First-principles data

gaseous InMe2(CH2tBu) (name: dimethyl(neopentyl)indium) was studied in binary-encounter-Bethe (BEB) theory on Hartree-Fock orbitals with an ωB97M-V threshold (remark: not checked against measurements), where its Maxwell-averaged electron ionisation rate coefficient ⟨σv⟩ at Te = 2 eV equals 6e-16 m³/s, its Maxwell-averaged electron ionisation rate coefficient ⟨σv⟩ at Te = 3 eV equals 4.6e-15 m³/s, its Maxwell-averaged electron ionisation rate coefficient ⟨σv⟩ at Te = 5 eV equals 3e-14 m³/s and its Maxwell-averaged electron ionisation rate coefficient ⟨σv⟩ at Te = 10 eV equals 1.6e-13 m³/s.
Within rev-vdW-DF2, the reaction cyclo[C(CH2CH3)CH2CH2CH2CHCH]* → cyclo[C(CH2CH3)CH2CH2CHCHCH]* + H* on Ru(0001) (remark: this method missed its lab check) is found to have an activation energy from the adsorbed reactant of 0.56 eV.
Within rev-vdW-DF2, bilayer In2S3 in the α-In2Se3 structure with oppositely polarized layers (octahedral sides inward, AbBcA BaCcB stacking) (stacking listed bottom to top, anions in uppercase, under an out-of-plane electric field D/ε0, positive pointing up, fixed atomic positions) (remark: not checked against measurements) is found to have a calculated energy gap in an applied field of 2 V/nm of 0.812 eV.
An O atom (bonded to 3 Zn; to 4 Zn without the defect; 3.42 Å from the defect) at interstitial H (charge -1; as H on metal; nearest metals Zn at 1.7 Å, Zn at 1.9 Å, In at 2.5 Å, Zn at 2.6 Å and Zn at 2.7 Å) in amorphous ternary oxide containing indium and zinc in a mole ratio of 1 to 5 was studied in LAK on r2SCAN geometries (remark: such values missed their lab check; a learned potential made the glass; usually not the lowest form at this charge; the sign means little, as η is near 1), where its ¹⁷O QCC (C_Q) equals 3.22 MHz.
vacancy-compensated Sc-doped Pca2₁ Hf0.5Zr0.5O2, Sc on 6.25% of cation sites and vacancies on 1.56% of O sites ((111) film, +1% biaxial strain, Hf15Zr15Sc2O63 SQS cell, homogeneous polarization switching via the tetragonal phase) was studied in r2SCAN+rVV10, where its transition-state cell volume normalised by the number of cation sites equals 33.68 Å^3 and its calculated E_gap (at the transition state) equals 4.33 eV.
Within DD-PBE0 on HSE06 geometries, hafnium at the silicon position (HfSi) in β-Si3N4 (charge -1, spin 1/2, about Cs symmetry, nucleus: Si with 4 N at 1.68 to 1.78 Å, 2.9 Å from the atom with the most spin, mean of 2 alike) is found to have a local spin population from Voronoi analysis of 0.108 electrons.
Randomly placed Si atoms on W sites in WSi2 (space group I4/mmm) (12.2 per 100 lattice sites, or 37% of the W sites) was studied in DFT (PBEsol) (remark: the lattice partly rebuilt itself on relaxing), where its typical dNN(W–W) equals 3.18 Å, its typical nearest-neighbor distance from W to Si equals 2.56 Å and its typical dNN(Si–Si) equals 2.47 Å.
Within transition-state theory on PBEsol with r2SCAN+rVV10's prefactor, an isolated Cu adatom on Cu(111) with 0.25 ML of In substituted into the surface layer (remark: not checked against measurements; the added element's arrangement is assumed; the prefactor is assumed, and may be tenfold off) is found to have an atomic exchange rate per path, adatom with surface atom, at 25 °C of 0.0061 s⁻¹, an atomic exchange rate per path, adatom with surface atom, at 100 °C of 5.4 s⁻¹, an atomic exchange rate per path, adatom with surface atom, at 250 °C of 13000 s⁻¹ and an atomic exchange rate per path, adatom with surface atom, at 400 °C of 920000 s⁻¹.
an extra Cu atom in hydrogenated amorphous silicon carbonitride (SiCN:H) with 21% H (charge +2, Fermi level at mid-gap, mean over cells' lowest sites) was studied in r2SCAN+rVV10 on r2SCAN geometries (remark: not checked against measurements; the glass is a bond-switching model; the guest binds to a flaw of the glass in some cells; an electronic state is unsure; the glass settled further in some cells), where its solution energy relative to bulk Cu equals 3.17 eV and its solution energy relative to a free Cu atom equals -0.96 eV.
dissociative electron attachment to gas-phase WO(NH2) forming NH2⁻ and WO was studied in r2SCAN-D4//ωB97X-D3(BJ) (remark: not checked against measurements; a ground state's spin is unsure), where its thermochemical threshold at 0 K equals 3.72 eV.
Within HSE06 (partly with r2SCAN force constants) + T-matrix and Boltzmann transport, yttrium at the tin position (YSn) in rutile SnO2 ([defect] = 1×10²⁰ cm⁻³, q = -1, ignoring scattering from mobile carriers) (remark: the same calculation in r2SCAN missed its lab check on dopants that give free carriers; the defect's scattering is probably a little low) is found to have a mode-averaged phonon-defect scattering rate at 1.5 THz with only the interatomic force constants (IFCs) perturbed of 0.55 ns⁻¹, a mode-averaged phonon-defect scattering rate at 2 THz with only the interatomic force constants (IFCs) perturbed of 6.5 ns⁻¹, a mode-averaged phonon-defect scattering rate at 3 THz with only the interatomic force constants (IFCs) perturbed of 43 ns⁻¹, a mode-averaged phonon-defect scattering rate at 4 THz with only the interatomic force constants (IFCs) perturbed of 33 ns⁻¹, a mode-averaged phonon-defect scattering rate at 6 THz with only the interatomic force constants (IFCs) perturbed of 49 ns⁻¹ and a mode-averaged phonon-defect scattering rate at 8 THz with only the interatomic force constants (IFCs) perturbed of 68 ns⁻¹.
Within rev-vdW-DF2, the reaction Rh(EtCp)* → Rh(cyclo[C(CHCH3)CHCHCHCH])* + H* on Rh(111) (remark: this method missed its lab check) is found to have an activation energy from the adsorbed reactant of 0.82 eV.
An H atom (neighbours Ga at 1.66 Å (which has 3 O), Zn at 1.71 Å (3 O); nearest O at 2.68 and 2.71 Å) at an O vacancy holding two H (charge 0; as two H on metals; the missing O was bonded to 2 Ga and 1 Zn; nearest metals Ga at 1.7 Å, Zn at 1.9 Å, Ga at 2.9 Å, Zn at 3.4 Å and Zn at 3.6 Å) in amorphous ternary oxide containing gallium and zinc in a mole ratio of 1 to 5 was studied in LAK on r2SCAN geometries (remark: such values missed their lab check, which had only other elements; a learned potential made the glass; includes a lasting rearrangement of the glass), where its ²H quadrupole coupling C_Q (eQV_zz/h) equals 0.060 MHz and its quadrupolar asymmetry parameter ηQ equals 0.61.
the decomposition of surface-bound CCHCHCHC to surface-bound CCHCCHC and hydrogen adatom on Co(0001) was studied in rev-vdW-DF2, where its TS C···H distance (bond cleavage) equals 1.63 Å, its abs(ν_imag) at the TS, rigid slab equals 806 cm^-1, its q_Bader(ads) at the TS equals -1.36 e and its zero-point vibrational energy correction to the forward reaction barrier equals -0.18 eV.
CH2NH on the Al/Sc-terminated (111) surface of Al3Sc was studied in rev-vdW-DF2, where its minimum adsorbate–surface C–Al distance equals 2.14 Å, its minimum adsorbate–surface C–Sc distance equals 2.39 Å, its minimum adsorbate–surface N–Al distance equals 1.92 Å, its minimum adsorbate–surface N–Sc distance equals 2.20 Å, its r_max(C–H), adsorbate-internal bonds equals 1.11 Å and its C-N bond length of the adsorbed species equals 1.47 Å.
YNiAl3 (space group Pnma) (r2SCAN structure, axes b < a < c) was studied in DFT (r2SCAN), where its ballistic conductance per unit area across the (001) plane equals 0.231 ×10¹⁵ S/m², its ballistic conductance per unit area across the (100) plane equals 0.281 ×10¹⁵ S/m², its ballistic conductance per unit area across the (010) plane equals 0.595 ×10¹⁵ S/m², its ballistic conductance per unit area across the (110) plane equals 0.547 ×10¹⁵ S/m², its ballistic conductance per unit area across the (101) plane equals 0.275 ×10¹⁵ S/m² and its ballistic conductance per unit area across the (011) plane equals 0.564 ×10¹⁵ S/m².
Si replacing Ga at the coherent twin interface with (111) twin plane in GaSb (space group F-43m) (twinned by rotation, not reflection, net charge +1) was studied in HSE06 on r2SCAN geometries (remark: not checked against measurements), where its dopant segregation energy at the site closest to the fault plane, taken from the side of the polar fault with the lower dopant energy, negative values meaning segregation is favored equals -0.003 eV and its dopant segregation energy at the most favorable site near the fault, taken from the side of the polar fault with the lower dopant energy, negative values meaning segregation is favored equals -0.008 eV.
Within B2GP-PLYP-D3(BJ)//ωB97X-D3(BJ), electron-impact ion-pair formation from gas-phase Pt(OH) giving Pt⁺ + OH⁻ (remark: not checked against measurements) is found to have a thermochemical threshold at 0 K of 10.17 eV.
Within DFT (r2SCAN), interstitial H in Pd2Si (space group P-62m) (under 1 bar of H2, if no compound forms) (remark: not checked against measurements) is found to have a log₁₀ solubility of H (H/host atomic ratio) at 100 °C of -12.2, a log₁₀ solubility of H (H/host atomic ratio) at 400 °C of -8.0 and a log₁₀ solubility of H (H/host atomic ratio) at 800 °C of -6.0.
An O atom (bonded to 2 In and 1 Zn; 2.82 Å from the defect) at interstitial H (charge +1; as a hydroxyl; nearest metals Ga at 2.5 Å, Zn at 2.7 Å, In at 2.9 Å, Ga at 3.0 Å and In at 3.0 Å) in amorphous InGaZnO4 of low density (5.24 g/cm³) was studied in DFT (r2SCAN) (remark: not checked against measurements; a learned potential made the glass; without the cell's charged background, about 0.2 eV higher per unit of positive charge; with the core hole its sign may differ), where its initial-state O 1s core-level binding energy shift relative to the O average in the defect-free film equals -0.10 eV and its initial-state oxygen 1s core-electron binding energy minus that of the same atom without the defect equals 0.14 eV.
Within B3LYP-D4/C-PCM, the seventh intermediate in the aqueous cleavage of the Si-N bond of Si(NH2)2F-NHSiH3 (a cluster model of silicon nitride) by F⁻ (6 further explicit waters, etchant at 1 mol/L, associative path; at this point: adduct) is found to have a Si–N distance to the leaving group of 1.990 Å, a Si–O distance to the incoming group of 1.650 Å and an angle of the new bond relative to the bond to the leaving group of 91 °.
The complex formed by phosphorus at the silicon position and the carbon vacancy (PSi–VC) in 4H-SiC (4H polytype, charge +2, spin 1/2, on the quasi-cubic site of C and the quasi-cubic site of Si, about C3v symmetry, nucleus: Si with 4 C at 1.87 to 1.88 Å, 5.16 Å from the atom with the most spin) was studied in r2SCAN on HSE06 geometries, where its local spin population from Voronoi analysis equals 0.004 electrons.
Within HSE06-D3(BJ)//r2SCAN+rVV10, the reaction SiCl2(g) + H* → SiHCl2* (insertion in a surface bond) at a surface Si atom on H-covered Si(001)-2×1, strained by +1.5% in its plane (2.44 nm² cell) (remark: not checked against measurements) is found to have a pre-reaction adsorption energy, negative when bound of -0.97 eV and a ΔE_rxn from the separated reactants to the product of -2.19 eV.
1/3[2-1-10](0001) slip in InN (space group P63mc) (shuffle-type slip plane) was studied in HSE06 on r2SCAN geometries (remark: not checked against measurements; the cell has little or no gap), where its unstable stacking fault energy γ_usf with relaxation only normal to the slip plane equals 1642 mJ/m².